DFT results

## bare Al(111), band of the umbrella of CH3 bonded to N (2 modes per cell) at the reacting site after the step SiMe3* → SiMe2* + Me* (earlier: SiMe3(NMe2) dissociates at its bond to NMe2), 1.1 nm² cell
DFT-PBEsol results
remark: such values missed their lab check in r2SCAN+rVV10; the product may have lower forms
intensity-weighted ⟨ν̃_harm⟩: 1359 cm-1

## amorphous In-Ga-Zn oxide (In:Ga:Zn = 5:1:6), In atom (bonded to 6 O; 3.80 Å from the defect) at an O vacancy with one H 3.2 Å away (charge -1; as H on metal; the missing O was bonded to 1 In, 1 Ga and 1 Zn; the metals nearest to the vacant site are In at 1.7 Å, In at 2.0 Å, In at 2.3 Å, Zn at 2.3 Å and Zn at 3.7 Å)
LAK on r²SCAN geometries results
remark: such values missed their lab check, which had only other elements; a learned potential made the glass; the structure isn't a minimum in HSE06; metals trap two of the electrons, and in HSE06 such forms are almost never as stable as charge +1; the sign means little, as η is near 1
¹¹⁵In nuclear quadrupole coupling constant (C_Q): 116 MHz

## reaction Ru(EtCp)(dmpd)* → Ru(dmpd)* + (EtCp)* on Ru(0001) precovered with 7.5 NH per nm², 1.59 nm² cell, dmpd: 2,4-dimethylpentadienyl
harmonic transition-state theory on RPBE//rev-vdW-DF2 results
remark: the layer has a lower arrangement that the search missed; DFT didn't follow the whole path; may be too fast, as any rise to the separated fragments isn't counted; the reactant is unbound in this method, so this means little
log10 k$_{fwd}$ (s⁻¹) at 200 °C: -12.1
log10 k$_{fwd}$ (s⁻¹) at 300 °C: -7.5
log10 k$_{fwd}$ (s⁻¹) at 400 °C: -4.3

## silanol-terminated SiO$_{2}$(101) in the α-cristobalite structure, α$_{OH}$ = 4.9 OH/nm² (single silanols only), reaction O-Cu(dmap)* + N2H4 → O-Cu(NHNH2)* + Hdmap (co-reactant's ligand exchange; following O-H* + Cu(dmap)2 → O-Cu(dmap)* + Hdmap; the grafted Cu is bonded to one O and one OH of the surface; dmap = 1-dimethylamino-2-propoxo), periodic surface cell, 1.63 nm²
ωB97M-V//r²SCAN+rVV10 results
remark: r2SCAN+rVV10 missed its lab check on barriers; a lower path may exist; the reference surface relaxed to a lower form
transition-state energy relative to the adsorbed state: 1.52 eV
transition-state energy relative to the separated reactants: 0.60 eV
reverse activation energy from the adsorbed products: 0.36 eV
E$_{a}$,overall incl. desorption (largest energy increase from any state to a later one): 2.09 eV